{"compound": "polar-oriented Al0.25Ga0.75N with Si3N4 overlayers", "system": "N atom (bonded to 4 Si at 1.78 to 1.96 Å; 2.1 Å from the defect's centre; 4.1 Å into the amorphous Si3N4 from the interface at the N face (000-1) of Al0.25Ga0.75N) at an N vacancy (charge +3; 4.0 Å into the amorphous Si3N4 from the interface at the N face (000-1) of Al0.25Ga0.75N) in a stack", "method": "r2SCAN ΔSCF on HSE06 geometries", "remark": "atoms' shifts narrowly missed their lab check; one small model of the interface", "defect-induced shift in the N 1s binding energy of the same atom [eV]": 2.73}
{"compound": "Ru(0001), with a full layer of H in fcc hollows", "system": "N atom (bonded to 2 C and Si) of intact adsorbed SiH3(NEt2), coverage 0.99 per nm²", "method": "r2SCAN ΔSCF on r2SCAN+rVV10 geometries", "remark": "not checked against measurements", "core-level N 1s binding-energy shift (relative to N bonded to 2 C and Si in gaseous SiH3(NEt2), after adding the adsorbate-free surface's work function) [eV]": -0.81, "initial-state part of the N 1s shift (relative to N bonded to 2 C and Si in gaseous SiH3(NEt2), after adding the adsorbate-free surface's work function) [eV]": 1.78, "final-state (screening) part of the N 1s shift (relative to N bonded to 2 C and Si in gaseous SiH3(NEt2), after adding the adsorbate-free surface's work function) [eV]": -2.59}
{"compound": "(111) surface of iridium with 25% of its fcc hollows occupied by oxygen in a 2×2 superstructure", "system": "N atom (bonded to 2 C and Ta; N-C 1.40 to 1.46 Å, N-Ta 2.07 Å; one of 3 alike) of intact adsorbed Ta(NMe2)5, adsorption density 0.98 nm⁻²", "method": "r2SCAN ΔSCF on r2SCAN+rVV10 geometries", "remark": "not checked against measurements; at best metastable, as a reacted form is lower", "core-level N 1s binding-energy shift (relative to N bonded to 2 C and Ta in gaseous Ta(NMe2)5, a mean over 3 such atoms, after adding the adsorbate-free surface's work function) [eV]": 0.49, "initial-state part of the N 1s shift (relative to N bonded to 2 C and Ta in gaseous Ta(NMe2)5, a mean over 3 such atoms, after adding the adsorbate-free surface's work function) [eV]": 2.41, "final-state (screening) part of the N 1s shift (relative to N bonded to 2 C and Ta in gaseous Ta(NMe2)5, a mean over 3 such atoms, after adding the adsorbate-free surface's work function) [eV]": -1.92}
{"compound": "wurtzite aluminium nitride", "system": "defect pair of scandium replacing aluminum and titanium replacing aluminum, charge +1, atom: N with 1 Ti at 1.90 Å, 2 Al at 1.90 Å and 1 Sc at 2.08 Å, 1.9 Å from the defect", "method": "r2SCAN ΔSCF", "remark": "such values missed their lab check", "N 1s XPS chemical shift relative to the defect-free host [eV]": 0.56, "initial-state component of the nitrogen 1s XPS chemical shift, referenced to the defect-free host [eV]": 0.99, "screening contribution to the N 1s binding-energy shift with respect to the pristine crystal [eV]": -0.43}
{"compound": "Si3N4 on Si(001)", "system": "N atom (bonded to 3 Si at 1.76 to 1.82 Å; 3.6 Å from the defect's centre; 0.3 Å into the amorphous Si3N4 from the interface) at an N vacancy with added H (charge 0; 0.3 Å into the amorphous Si3N4 from the interface) in a stack", "method": "HSE06 ΔSCF", "remark": "atoms' shifts narrowly missed their lab check; one small model of the interface; atoms move off their sites", "defect-induced shift in the N 1s binding energy of the same atom [eV]": 0.00}
{"compound": "h-boron nitride", "space_group": "P63/mmc", "system": "defect pair of silicon replacing boron and a vacant boron site, at the measured lattice, charge 0, atom: N with 2 N at 1.40 to 1.46 Å and 1 Si at 1.85 Å, part of the defect", "method": "r2SCAN ΔSCF", "remark": "such values missed their lab check", "N 1s XPS chemical shift relative to the defect-free host [eV]": 1.87, "initial-state component of the nitrogen 1s XPS chemical shift, referenced to the defect-free host [eV]": 2.77, "screening contribution to the N 1s binding-energy shift with respect to the pristine crystal [eV]": -0.90}
{"compound": "α-aluminum(III) oxide", "system": "defect pair of calcium replacing aluminum and nitrogen replacing oxygen, charge 0, atom: N with 1 O at 1.60 Å, 3 Al at 1.87 to 1.93 Å and 1 Ca at 2.21 Å, part of the defect", "method": "r2SCAN ΔSCF", "remark": "such values missed their lab check", "N 1s binding energy minus that of nitrogen substituting for oxygen in charge state -1 [eV]": 4.15, "initial-state contribution to the N 1s core-level shift relative to substitutional N on the O site in charge state -1 [eV]": 4.28, "final-state relaxation contribution to the N 1s BE shift (reference: N on the O sublattice at charge -1) [eV]": -0.13}
{"compound": "(101) face of alpha-cristobalite SiO2 with 2.4 O-bound trimethylsilyl groups and 2.4 OH groups per square nanometre", "system": "N atom (in a molecule with no bond to the surface; bonded to 3 H; accepting an H bond from O, donating an H bond to O) of intact adsorbed NH3, adsorption density 0.61 nm⁻²", "method": "PBEsol ΔSCF on r2SCAN+rVV10 geometries", "remark": "not checked against measurements; one of several forms of this termination", "N 1s binding energy shift relative to N bonded to 3 H in gas-phase NH3 [eV]": -1.13}
{"compound": "zincblende indium monophosphide", "space_group": "F-43m", "system": "defect pair of nitrogen replacing phosphorus and a vacant phosphorus site, charge +3, atom: N with 4 In at 2.16 to 2.29 Å, part of the defect", "method": "r2SCAN ΔSCF", "remark": "such values missed their lab check; one k-point can split like atoms by about 0.3 eV", "N 1s binding energy minus that of nitrogen substituting for phosphorus in charge state 0 [eV]": 0.78, "initial-state contribution to the N 1s core-level shift relative to substitutional N on the P site in charge state 0 [eV]": 0.79, "final-state relaxation contribution to the N 1s BE shift (reference: N on the P sublattice at charge 0) [eV]": -0.01}
{"compound": "Si4O5N2 on (001) silicon", "system": "N atom (bonded to 2 Si at 1.61 Å with an angle of 157°; 3.7 Å from the defect's centre; 1.7 Å into the amorphous Si4O5N2 from the interface) at an N vacancy (charge -1; 1.6 Å into the amorphous Si4O5N2 from the interface) in a stack", "method": "HSE06 ΔSCF", "remark": "atoms' shifts narrowly missed their lab check; one small model of the interface", "ΔEB(N 1s) referenced to the average line position inside the a-Si4O5N2 layer without the defect [eV]": -3.46}
{"compound": "bare C54-TiSi2(001)", "system": "N atom (bonded to 2 C and Sn; one of 2 alike) of intact adsorbed Sn(NMe2)4, coverage 0.64 per nm²", "method": "PBEsol ΔSCF on r2SCAN+rVV10 geometries", "remark": "not checked against measurements; the thin slab distorts; the surface is metastable, as it has a lower form; partly dissociated, with a bond stretched by over 18%; at best metastable, as a reacted form is lower", "vacuum-referenced N 1s binding-energy shift (using the adsorbate-free surface work function) relative to N bonded to 2 C and Sn in gaseous Sn(NMe2)4 [eV]": -1.73}
{"compound": "hydroxylated monoclinic HfO2(001), with 7.6 bridging OH per nm²", "system": "N atom (in C8H26N4Zr; bonded to 2 C and Zr; one of 2 alike) of reacted Zr(NMe2)4 (turned into C8H26N4Zr (with H2 from the slab, on O)), coverage 0.95 per nm²", "method": "PBEsol ΔSCF on r2SCAN+rVV10 geometries", "remark": "not checked against measurements; other products may be lower", "N 1s binding energy shift with respect to N bound to 2 C and one Zr in gas-phase TDMAZr [eV]": 0.16}
{"compound": "bare RuAl(110)", "system": "N atom (bonded to 2 C and Zr, and to Ru of the surface; one of 2 alike) of intact adsorbed ZrCp(NMe2)3, coverage 1.00 per nm²", "method": "RPBE ΔSCF on r2SCAN+rVV10 geometries", "remark": "not checked against measurements", "core-level N 1s binding-energy shift (relative to N bonded to 2 C and Zr in gaseous ZrCp(NMe2)3, a mean over 3 such atoms, after adding the adsorbate-free surface's work function) [eV]": 0.53}
{"compound": "hydroxylated monoclinic ZrO2(-111), with 4.5 bridging OH per nm²", "system": "N atom (in C4H11N2Zr; bonded to 2 C and Zr) of the adsorbed product of the step O-Zr(NMe2)3* → O-Zr(NMe2)(NMeCH2)* + HNMe2 (earlier: Zr(NMe2)4 binds at O-H and loses NMe2 as HNMe2), coverage 0.75 per nm²", "method": "PBEsol ΔSCF on r2SCAN+rVV10 geometries", "remark": "not checked against measurements; the product may have lower forms", "N 1s binding energy shift with respect to N bound to 2 C and one Zr in gas-phase TDMAZr [eV]": -0.92}
{"compound": "polar-oriented Al0.25Ga0.75N with SiO2 overlayers", "system": "N atom (bonded to 1 Si at 1.78 Å, 1 Al at 1.99 Å and 2 Ga at 2.01 to 2.02 Å; bonded to the added Si; 1.3 Å into the Al0.25Ga0.75N from the interface at the metal face (0001) of Al0.25Ga0.75N) at a Ga dangling bond (backed by three N) with Si in place of the Ga (charge +1; spin moment 1 μB; 0.8 Å into the Al0.25Ga0.75N from the interface at the metal face (0001) of Al0.25Ga0.75N) in a stack", "method": "PBEsol ΔSCF on HSE06 geometries", "remark": "atoms' shifts narrowly missed their lab check; one small model of the interface; the mean of any spin-split line", "defect-induced shift in the N 1s binding energy of the same atom [eV]": 1.07}
{"compound": "pseudomorphic Al0.25Ga0.75N layer on a GaN(0001) substrate", "system": "N atom (bonded to 1 Al at 1.89 Å and 3 Ga at 1.93 to 1.98 Å; 3.2 Å from the defect's centre; 1.0 Å into the Al0.25Ga0.75N from the interface at the Ga face (0001) of GaN) at an N vacancy (charge -1; 1.0 Å into the Al0.25Ga0.75N from the interface at the Ga face (0001) of GaN) in a stack", "method": "PBEsol ΔSCF on HSE06 geometries", "remark": "atoms' shifts narrowly missed their lab check; one small model of the interface; the alloy is an ordered stand-in", "defect-induced shift in the N 1s binding energy of the same atom [eV]": -0.60, "contribution of initial-state effects to the nitrogen 1s XPS shift compared with the same atom without the defect [eV]": -0.47, "contribution of final-state screening to the nitrogen 1s XPS shift compared with the same atom without the defect [eV]": -0.13}
{"compound": "SiO2 on Si3N4", "system": "N atom (bonded to 3 Si at 1.68 to 1.77 Å; bonded to the added Si; 6.5 Å into the amorphous Si3N4 from the other interface) at interstitial Si (charge 0; 6.6 Å into the amorphous Si3N4 from the interface) in a stack", "method": "HSE06 ΔSCF", "remark": "atoms' shifts narrowly missed their lab check; one small model of the interface; includes a wider rearrangement of the stack; a bond of the stack has broken; not converged with the cell's size", "defect-induced shift in the N 1s binding energy of the same atom [eV]": -0.62}
{"compound": "GaN(0001) with an overlayer of Al2SiO5", "system": "N atom (bonded to 3 Ga at 1.94 to 1.95 Å and 1 Ge at 2.02 Å; bonded to the added Ge; 1.6 Å into the GaN from the interface at the Ga face (0001) of GaN) at a Ga dangling bond (backed by three N) with Ge in place of the Ga (charge 0; 0.6 Å into the GaN from the interface at the Ga face (0001) of GaN) in a stack", "method": "PBEsol ΔSCF on HSE06 geometries", "remark": "atoms' shifts narrowly missed their lab check; one small model of the interface", "defect-induced shift in the N 1s binding energy of the same atom [eV]": -0.05, "contribution of initial-state effects to the nitrogen 1s XPS shift compared with the same atom without the defect [eV]": 0.10, "contribution of final-state screening to the nitrogen 1s XPS shift compared with the same atom without the defect [eV]": -0.15}
{"compound": "TaN(001)/monoclinic HfO2(001)/TaN(001)", "system": "N atom (bonded to 1 Hf at 2.15 Å and 4 Ta at 2.26 to 2.32 Å; 2.7 Å from the defect's centre; 1.0 Å outside the electrode's outer plane) at interstitial H (1.8 Å into the monoclinic HfO2(001) from the electrode's outer plane) in a stack", "method": "LAK ΔSCF on r2SCAN geometries", "remark": "atoms' shifts narrowly missed their lab check; one small model of the interface; the stack has a lower, rebuilt form", "defect-induced shift in the N 1s binding energy of the same atom [eV]": -0.77}
{"compound": "clean (110)-oriented GaAs surface", "system": "N atom (in NH2; bonded to 2 H, and to Ga of the surface) of the adsorbed product of the step NH3 → NH2* + H* (NH3 dissociates at a bond to H), adsorption density 0.74 nm⁻²", "method": "r2SCAN ΔSCF on r2SCAN+rVV10 geometries", "remark": "not checked against measurements; the product may have lower forms", "N 1s binding energy shift relative to N bonded to 3 H in gas-phase NH3 [eV]": -3.66, "N 1s XPS shift due to initial-state effects, relative to N with 3 bonded H neighbors in NH3 vapor [eV]": -0.19, "final-state contribution to the N 1s core-level shift relative to N bonded to 3 H in gas-phase NH3 [eV]": -3.47}
{"compound": "model of the nitrided Si(001)–SiO2 interface", "system": "N atom (bonded to 3 Si at 1.72 to 1.76 Å; 2.7 Å from the defect's centre; 0.3 Å into the amorphous SiO2 from the interface) at a regular Si-Si bond with added NH (charge 0; 0.8 Å into the Si from the interface) in a stack", "method": "r2SCAN ΔSCF on HSE06 geometries", "remark": "atoms' shifts narrowly missed their lab check; one small model of the interface", "defect-induced shift in the N 1s binding energy of the same atom [eV]": -0.11}
{"compound": "β-Ga2O3", "space_group": "C2/m", "system": "N on O's site next to S on O's site, charge -1, on the O site with 4 Ga at 1.87 to 2.07 Å and the O site with 3 Ga at 1.84 to 1.94 Å, atom: N with 4 Ga at 1.85 to 1.99 Å, part of the defect", "method": "HSE06 ΔSCF on r2SCAN geometries", "remark": "such values missed their lab check", "N 1s binding energy minus that of nitrogen substituting for oxygen in charge state -1 [eV]": 0.04}
{"compound": "hexagonal lanthanum sesquioxide", "system": "defect pair of fluorine replacing oxygen and nitrogen replacing oxygen, charge -2, on the O site with 6 La at 2.73 Å and the O site with 4 La at 2.37 to 2.45 Å, atom: N with 4 La at 2.26 to 2.44 Å, part of the defect", "method": "r2SCAN ΔSCF", "remark": "such values missed their lab check", "N 1s binding energy minus that of nitrogen substituting for oxygen in charge state -1 [eV]": -0.26, "initial-state contribution to the N 1s core-level shift relative to substitutional N on the O site in charge state -1 [eV]": -0.18, "final-state relaxation contribution to the N 1s BE shift (reference: N on the O sublattice at charge -1) [eV]": -0.08}
{"compound": "pristine p(2×2)-reconstructed Ge(100) with buckled dimers", "system": "N atom (bonded to 2 C and Ti, and to Ge of the surface; one of 2 alike) of intact adsorbed Ti(NMe2)4, adsorption density 0.78 nm⁻²", "method": "r2SCAN ΔSCF on r2SCAN+rVV10 geometries", "remark": "not checked against measurements", "shift in nitrogen 1s binding energy from that of nitrogen bonded to 2 C and Ti in gaseous tetrakis(dimethylamino)titanium [eV]": 0.80, "initial-state part of the N 1s shift (relative to N bonded to 2 C and Ti in gaseous Ti(NMe2)4) [eV]": 2.70, "final-state (screening) part of the N 1s shift (relative to N bonded to 2 C and Ti in gaseous Ti(NMe2)4) [eV]": -1.90}
{"compound": "hydroxylated wurtzite ZnO(0001) (5.6 bridging OH/nm²)", "system": "N atom (in H3N2; bonded to H and N, and to 2 Zn of the surface) of the adsorbed product of the step OH* + N2H4 → NHNH2* + H2O, adsorption density 0.92 nm⁻²", "method": "r2SCAN ΔSCF on r2SCAN+rVV10 geometries", "remark": "not checked against measurements; the slab has an unscreened polarization field; the product may have lower forms", "N 1s core-electron binding energy shift (ΔCEBE) relative to N bound to 2 H and N in an isolated N2H4 molecule [eV]": -3.85, "N 1s chemical shift in the initial-state approximation, referenced to nitrogen bonded to 2 H and one N in the free N2H4 molecule [eV]": -1.05, "core-hole screening contribution to the N 1s binding energy shift with respect to N bound to 2 H and another N in gaseous N2H4 [eV]": -2.80}
{"compound": "bare bixbyite In2O3(111)", "system": "N atom (bonded to 2 C and Hf) of intact adsorbed HfCp(NMe2)3, coverage 0.56 per nm²", "method": "r2SCAN ΔSCF on r2SCAN+rVV10 geometries", "remark": "not checked against measurements; at best metastable, as a reacted form is lower", "core-level shift of N 1s, referenced to N bonded to 2 C and Hf in isolated HfCp(NMe2)3, mean of 3 such atoms [eV]": -0.09, "ΔEIS(N 1s) relative to N bonded to 2 C and Hf in gaseous HfCp(NMe2)3, averaged over 3 such atoms [eV]": 0.96, "ΔEFS, final-state part of the N 1s CLS referenced to N bound to 2 C and Hf in gaseous CpHf(NMe2)3, mean of 3 such atoms [eV]": -1.05}
{"compound": "Al2O3 on GaN(0001)", "system": "N atom (bonded to 3 N at 1.52 to 1.54 Å; 0.2 Å from the defect's centre; 6.0 Å into the GaN from the interface at the Ga face (0001) of GaN) at a Ga vacancy (charge +3; 6.1 Å into the GaN from the interface at the Ga face (0001) of GaN) in a stack", "method": "HSE06 ΔSCF", "remark": "atoms' shifts narrowly missed their lab check; one small model of the interface; the glass has partly ordered; atoms move off their sites", "defect-induced shift in the N 1s binding energy of the same atom [eV]": 5.06}
{"compound": "pristine CoSi2(111) terminated by a complete Si–Co–Si triple layer", "system": "N atom (bonded to 2 C and Al, and to Si of the surface; one of 2 alike) of intact adsorbed Al(NMe2)3, adsorption density 0.91 nm⁻²", "method": "PBEsol ΔSCF on r2SCAN+rVV10 geometries", "remark": "not checked against measurements", "core-level N 1s binding-energy shift (relative to N bonded to 2 C and Al in gaseous Al(NMe2)3, after adding the adsorbate-free surface's work function) [eV]": 0.74}